Simulation summary

crystal, symmetry, system, experiment, theory, remark, result
"dried amorphous SiO₂ substrate with exposed, strained silicon sites and 1.4 × 10¹⁴ free OH groups per cm²", -, "C atom (bonded to 3 C and Hf; one of 2 alike) of intact adsorbed Hf(MeCp)2Me(OMe), coverage 0.69 per nm²", -, r2SCAN+rVV10, "one small patch, and a learned potential made the glass; the surface is metastable, as it has a lower form", shortest bond length C-C 1.41 Å; longest bond length C-C 1.49 Å; bond length C-Hf 2.58 Å; height above the adsorbate-free surface's top heavy atom -1.0 Å
HCl adsorbed on the Mo(110)(2×1)-O surface with O in threefold hollows at 1/2 ML, -, "coverage 0.89 per nm², reacted: split into Cl (on Mo) and H (on Mo), 1 Cl-H bond opened", -, rev-vdW-DF2, not checked against measurements; other products may be lower, reactive adsorption energy from the gas (negative if exothermic) -1.91 eV
amorphous InGaZnO4 of low density (5.53 g/cm³), -, "O atom (of a hydroxyl; neighbours Zn at 1.96 Å (which has 4 O), Zn at 2.10 Å (4 O), Zn at 2.20 Å (5 O); H at 0.966 Å; 0.97 Å from the defect) at interstitial H (charge -1; as a hydroxyl; nearest metals Zn at 2.5 Å, Zn at 2.5 Å, Zn at 2.7 Å, Zn at 3.2 Å and Zn at 3.6 Å)", -, HSE06 on r2SCAN geometries, "such values missed their lab check; a learned potential made the glass; it may ionize in a larger cell; metals trap two of the electrons, and in HSE06 such forms are almost never as stable as charge +1; includes a lasting rearrangement of the glass", quadrupole coupling C_Q of ¹⁷O -6.82 MHz; field-gradient asymmetry η 0.09
bare W(110), -, "reaction AcOH → OAc* + H* (by O-H scission; AcOH = acetic acid), 1.13 nm² cell", -, optB88-vdW//r2SCAN+rVV10, r2SCAN+rVV10 missed its lab check on barriers; the adsorbed molecule has a nearly broken bond, activation barrier (from the adsorbed state) 0.86 eV
α-Al2O3, R-3c, "Ga on Al's site next to interstitial O, charge 0, C1 symmetry, local vibrational mode: the only one, mainly a stretch of O-O", -, DFT (r2SCAN), -, share of the mode's kinetic energy (on the defect's O) 0.50; share of the mode's kinetic energy (on an O 1.46 Å from the defect's O) 0.48; angle of the motion from the c axis (for the defect's O) 52 degrees
CoSi (100), P2₁3, outer planes as cut: Si/Co/Co/Si at depths of 0.0/0.1/1.3/1.4 Å, CoSi (P213): work function 4.87 eV (polycrystal), r2SCAN+rVV10//rev-vdW-DF2, not checked against measurements, work function 4.84 eV
aqueous-phase [Co(C₄H₄O₆)(H₂O)₃], -, "octahedral, quartet, ligand bound by 1 alcohol OH and 2 carboxyl O, protonated at alcohol O and coordinated alcohol O; ligand, in any protonation state: L-tartrate", -, ωB97M-V/SMD//B3LYP-D4 with no outer waters, -, intrinsic atomic orbital charge on Co 1.41 e; intrinsic atomic orbital charge on the L-tartrate ligand -1.67 e; mean intrinsic atomic orbital charge per water ligand 0.09 e; intrinsic atomic orbital charge on the most positive H 0.436 e; spin population on Co 2.79
non-crystalline In–Ga–Zn oxide with [In]:[Ga]:[Zn] = 1:2:1, -, "O atom (neighbours Ga at 1.81 Å (which has 4 O), Zn at 1.94 Å (5 O), Zn at 2.10 Å (4 O); 3.42 Å from the defect) at interstitial H (charge -1; as H on metal; nearest metals Zn at 1.8 Å, In at 1.9 Å, Zn at 2.8 Å, Ga at 3.0 Å and Zn at 3.2 Å)", -, r2SCAN ΔSCF, "not checked against measurements; a learned potential made the glass; usually not the lowest form at this charge; includes a lasting rearrangement of the glass; without the cell's charged background, about 0.2 eV higher per unit of positive charge", core-level O 1s binding-energy shift (relative to its element's mean in the defect-free film) -0.83 eV
gas-phase reaction ZrCl3(hmds) → ZrCl3 + hmds, -, hmds: bis(trimethylsilyl)amido, -, a collision-limit estimate on r2SCAN-D4//PBE0-D3(BJ), not checked against measurements, log10 of an upper bound on the high-pressure rate constant in s⁻¹ (200 °C) -26.7; log10 of an upper bound on the high-pressure rate constant in s⁻¹ (300 °C) -18.4; log10 of an upper bound on the high-pressure rate constant in s⁻¹ (400 °C) -12.6
Au, Fm3̄m, substitutional Ir, -, LAK + defect scattering theory, spin-orbit coupling would change it, residual resistivity in the dilute limit 3.86 μΩ cm per at.%
c-Si, -, "substitutional Pd, charge +1, spin 1/2, about C3v symmetry", -, hybrid DFT (HSE06), -, net spin on all the Pd atoms 0.18 electrons; net spin on all the Si atoms 0.82 electrons
Al₈Mo₃, C2/m, "jump of one host Al atom into a neighboring Al vacancy, 2.65 Å jump with fractional vector -0.04, -0.5, 0.18, from the 4i Al site whose nearest neighbor is Al at 2.65 Å to an equivalent one, cell with β = 101°", -, DFT (r2SCAN), not checked against measurements, energy barrier 0.62 eV
an isolated pair of neutral Li and Ne atoms, -, "lowest electronic state found, relative to the separate atoms", -, scalar-relativistic CCSD(T), not checked against measurements, interaction energy (0.25 Å apart) 483.2 eV; interaction energy (0.3 Å apart) 326.1 eV; interaction energy (0.35 Å apart) 232.7 eV; interaction energy (0.4 Å apart) 174.9 eV; interaction energy (0.45 Å apart) 137.8 eV; interaction energy (0.5 Å apart) 111.9 eV
O₄Sr₂Zr, P4₂/ncm, -, -, r2SCAN+rVV10 with PBEsol's Born charges and ε∞, -, static dielectric constant (at 0 K) 21.7
ZrO2, P42/nmc, interstitial Ni, -, DD-RSH-CAM, -, "distance from the Ni atom to its nearest neighbour, O (charge +4) 1.79 Å; distance from the Ni atom to its nearest neighbour, O (charge +2) 2.00 Å; distance from the Ni atom to its nearest neighbour, O (charge +1) 2.02 Å; distance from the Ni atom to its nearest neighbour, O (charge 0) 2.09 Å"
outward diffusion of H at the Rh(100) surface, -, "1.7 H atoms/nm², from its most stable site up to 2.15 Å deep to that on the surface", -, BEEF-vdW on rescaled rev-vdW-DF2 geometries, -, overall barrier (without zero-point energy) 0.26 eV
gas-phase DEA reaction SiHClBr + e⁻ → SiClBr⁻ + H, -, -, -, ωB97M-V//ωB97X-D3(BJ), not checked against measurements, thermochemical threshold energy at 0 K 0.65 eV
4H-CSi, -, "In at the C position, 4H polytype, hexagonal (h) C site, charge +1, 2 unpaired electrons, no free-carrier scattering, 1e20 defects/cm³, averaged over directions", -, HSE06 (partly with r2SCAN force constants) + T-matrix and Boltzmann transport, "the same calculation in r2SCAN missed its lab check on dopants that give free carriers; the defect's scattering is probably a little low; leaves out scattering by the defect's spin or reorientation; from a small supercell, whose images affect the defect strongly", lattice thermal conductivity at 200 K 177 W/(m K); lattice thermal conductivity at 400 K 102 W/(m K); lattice thermal conductivity at 600 K 77.2 W/(m K)
Al(C₂H₅)₃I adspecies on the Al termination of CuAl₂(001) (theta phase), -, -, -, rev-vdW-DF2, this method missed its lab check, "formation energy (against Al(s), CH4(g), HI(g) and H2(g)) 1.61 eV"
amorphous In-Ga-Zn oxide (In:Ga:Zn = 10:1:1), -, "O atom (bonded to 2 In and 1 Ga; 2.52 Å from the defect) at interstitial H (charge -1; as H on metal; nearest metals In at 1.9 Å, In at 2.0 Å, Ga at 2.8 Å, Ga at 3.0 Å and In at 3.1 Å)", -, HSE06 on r2SCAN geometries, such values missed their lab check; a learned potential made the glass; usually not the lowest form at this charge, quadrupole coupling C_Q of ¹⁷O 5.19 MHz
reaction 103/5 Mo(s) + Mo(PF3)6(g) → 6 Mo3P(s) + 18/5 MoF5(s), -, -, -, r2SCAN+rVV10//rev-vdW-DF2, "this method missed its lab check, putting depositions too far uphill", electronic reaction energy -4.66 eV; reaction free energy with each gas at 1 bar (200 °C) -3.98 eV; reaction free energy with each gas at 1 bar (300 °C) -3.81 eV; reaction free energy with each gas at 1 bar (400 °C) -3.66 eV
"freestanding HfO₂ membrane with (1̄11) faces and 5 cation layers, derived from the monoclinic P21/c polymorph", -, with 5 H2O taken up on each face per 44 Å² cell, -, r2SCAN+rVV10, not checked against measurements, energy relative to the bulk monoclinic (P21/c) phase and free H2O at 0 K -192.5 meV per cation
gaseous Rh(hfac)(cod)⁻, -, "doublet, anion of: (1,5-cyclooctadiene)(hexafluoroacetylacetonato)rhodium", -, ωB97X-D3(BJ), -, "Hirshfeld charge on the Rh atom 0.45 e; Hirshfeld charge on the hexafluoroacetylacetonato ligand -1.1 e; Hirshfeld charge on the 1,5-cyclooctadiene ligand -0.34 e; Hirshfeld spin population on the Rh atom 0.01; Hirshfeld spin population on the hexafluoroacetylacetonato ligand 0.98; Hirshfeld spin population on the 1,5-cyclooctadiene ligand 0.01"
CaCo₂Si₂, I4/mmm, -, -, RPBE + Boltzmann transport, the same calculation in r2SCAN missed its lab check, phonon-limited resistivity at 673 K (along a) 38.6 μΩ cm; phonon-limited resistivity at 673 K (along c) 24.8 μΩ cm; phonon-limited resistivity at 673 K (averaged over directions) 32.5 μΩ cm
Co monomer on a monolayer of Al strained pseudomorphically to Ru(0001), -, -, -, DFT (PBEsol), the same calculation in r2SCAN+rVV10 missed its lab check on metal adatoms; functionals disagree on its spin; the added element's arrangement is assumed, adsorption energy from the free atom (negative if bound) -4.369 eV
zincite (OZn), -, "vacancy-H pair (v_Zn–Hᵢ), charge 0, spin 1/2, about C1 symmetry, nucleus: H with 1 O at 0.98 Å, part of the defect, 2.83 Å from the atom with the most spin", -, PBEsol on HSE06 geometries, -, isotropic ¹H hyperfine coupling a -0.19 MHz; axial ¹H hyperfine coupling b (A∥ = a + 2b) 1.22 MHz; net spin on the atom (in its Voronoi cell) -0.001 electrons
single Co adatom at a triangular-microfacet step edge (B step) on the (111) face of Al, -, -, -, DFT (PBEsol), "the adatom is metastable, as it's lower once it enters or rearranges the surface", energy at the step's foot relative to the terrace -1.354 eV
gas-phase reaction S(OiPr)2 → S(OH)(OiPr) + propene, -, -, -, transition-state theory on r2SCAN-D4//PBE0-D3(BJ), not checked against measurements, log10 of the high-pressure rate constant in s⁻¹ (200 °C) -6.1; log10 of the high-pressure rate constant in s⁻¹ (300 °C) -2.5; log10 of the high-pressure rate constant in s⁻¹ (400 °C) 0.0
amorphous indium zinc oxide (In:Zn = 2:1 in atomic ratio) with interstitial hydrogen, -, -, -, hybrid DFT (HSE06), "a learned potential made the glass; not checked against measurements; leaves out levels buried in the valence band; some of its traps are shallow in r2SCAN, and may ionise in a larger cell", "standard deviation over sites of the filled Kohn-Sham defect level (charge -1, as a hydroxyl beside two trapped electrons) 0.41 eV"
second transition state in the aqueous oxidation of the Si-Si bond of Si(GeH3)2(OH)-SiH3 (a cluster model of SiGe) by H2O2, -, "3 further explicit waters, etchant at 1 mol/L, multistep oxidation; at this point: Si-O forms, Si-Si breaks, O-O breaks and H transfer", -, B3LYP-D4/C-PCM, -, Si-Si distance (bond to the leaving group) 2.417 Å; magnitude of the imaginary frequency 444 cm-1
amorphous MoO3 with 4.1 OH per nm² (a model of molybdenum's native oxide), -, "tricarbonyl(trimethylenemethane)ruthenium adsorbed, 1.46 nm² cell", -, r2SCAN+rVV10, not checked against measurements; one patch of a glass that a learned potential made, molecular adsorption energy (negative if bound) -0.77 eV
Ir, Fm3̄m, Bi on Ir's site at the intrinsic stacking fault on (111), -, PBEsol on r2SCAN geometries, not checked against measurements, "segregation energy (on the site nearest the fault plane, negative if bound) -0.311 eV"